Calculated properties

compound; space group; case; functional; net spin moment [μB/atom]
B19 TiAu; Pmma; +1.5% biaxial strain in the (001) plane; rVV10; 0.46